Simulation summary

DFT-r2SCAN gives the (1 0 3) surface plane of LaTi2Ir2 (I4/mmm) an electron work function of 3.33 eV.